First-principles data

PET-OMAD-S (machine-learned potential) gives a Pt atom occupying a Pd lattice site (11-fold site) in Pd7SnGe2 (space group Fmmm) (1 in 21) a substitutional energy of 0.1 eV.

PET-OMat-S (machine-learned potential) predicts that an As atom occupying a Fe lattice site in B2 CoFe (1 in 16) has a substitutional energy of 0.0 eV.

HSE06+D3(BJ) gives an I atom occupying a Se lattice site (site 1 of 4) in TiSn2S2Se4 (space group Cm) (1 in 12) (remark: doubtful: it includes the strain energy of another functional's geometry) a substitutional energy of -0.3 eV.

mBEEF gives a Mo atom occupying a vanadium lattice site (site 3 of 3) in Ta4V3Rh (space group P4/mmm) (1 in 12) (remark: doubtful: it includes the strain energy of another functional's geometry) a substitutional energy of -0.4 eV.

PET-OMat-S (machine-learned potential) gives a Pt atom occupying an Ir lattice site in B2 IrAl (space group Pm-3m) (1 in 16) a substitutional energy of 0.5 eV.

GGA-PBEsol gives Sn substituting for Si in Mg2Si (space group Pnma) (1 in 16) a substitutional energy of -0.1 eV.

LDA predicts that Pd substituting for Ni (11-fold site) in Ni2Sn (space group P63/mmc) (1 in 24) (remark: doubtful: it includes the strain energy of another functional's geometry) has a substitutional energy of 0.0 eV.

r2SCAN+rVV10 gives a Hg atom occupying a Cd lattice site (site 5 of 5) in Cd5Zn2S7 (space group P1) (1 in 10) a substitutional energy of 1.2 eV.

r2SCAN+rVV10+SOC predicts that Sn substituting for In (site 1 of 2) in InAlP2 (space group Aem2) (1 in 8) (remark: doubtful) has a substitutional energy of 1.4 eV.

r2SCAN+rVV10 predicts that a Ni atom occupying a Pt lattice site (7-fold site) in Nb4Pt5Sn5 (space group P1) (1 in 10) (remark: doubtful: it includes the strain energy of another functional's geometry) has a substitutional energy of 0.9 eV.

HSE06 gives an O atom occupying a S lattice site in BaAl2S2Se2 (space group Cccm) (1 in 8) a substitutional energy of -1.9 eV.

PET-MAD-S 1.6 (machine-learned potential) gives Sc substituting for La in La2Y2Zr3O12 (space group R-3) (1 in 4) a substitutional energy of 0.5 eV.

r2SCAN+rVV10 predicts that Mn substituting for In (3-fold site) in In3Se4 (space group R-3m) (1 in 12) (remark: doubtful: it includes the strain energy of another functional's geometry) has a substitutional energy of -0.3 eV.

r²SCAN predicts that an In atom occupying a Zn lattice site in Zn3Ga2Se6 (space group R3) (1 in 9) has a substitutional energy of 1.6 eV.

r2SCAN+SOC gives a Mg atom occupying an Ag lattice site in PtAgCu5Al (space group R3m) (1 in 4) (remark: doubtful: it includes the strain energy of another functional's geometry) a substitutional energy of -1.1 eV.

HSE06 predicts that a S atom occupying a Br lattice site in a sheet of CdMn2Br6 (1 in 24) (remark: doubtful: it includes the strain energy of another functional's geometry) has a substitutional energy of 2.2 eV.

PET-MAD-S 1.6 (machine-learned potential) predicts that a Pb atom occupying a Ga lattice site (next to 1 As and 3 Sb) in In5Ga2AsSb6 (space group Cm) (1 in 6) has a substitutional energy of 0.8 eV.

WC gives a Bi atom occupying a Pb lattice site (site 1 of 4) in Pb4S3Te (space group Pm) (1 in 16) (remark: doubtful: it includes the strain energy of another functional's geometry) a substitutional energy of 0.7 eV.

r²SCAN predicts that a Ge atom occupying a Pb lattice site in Sr4HgPb2 (space group R-3m) (1 in 8) has a substitutional energy of 0.3 eV.

GGA-PBEsol gives an Ag atom occupying a Rh lattice site in NbRh (space group P4/mmm) (1 in 16) (remark: doubtful) a substitutional energy of 1.3 eV.

r2SCAN+D4 predicts that a Bi atom occupying a Si lattice site in SiS2 (space group P21/c) (1 in 12) (remark: doubtful: it includes the strain energy of another functional's geometry) has a substitutional energy of 2.8 eV.

PET-MAD-S 1.6 (machine-learned potential) gives F substituting for C in Ti2GaC MAX phase (space group P63/mmc) (1 in 8) a substitutional energy of -1.3 eV.

HSE06 gives Ni substituting for Co in Heusler HfCo2Sn (space group Fm-3m) (1 in 16) (remark: doubtful: it includes the strain energy of another functional's geometry) a substitutional energy of -0.5 eV.

SevenNet-l3i5 (machine-learned potential) gives a Mg atom occupying an In lattice site in Ag5In (space group R32) (1 in 4) a substitutional energy of -0.5 eV.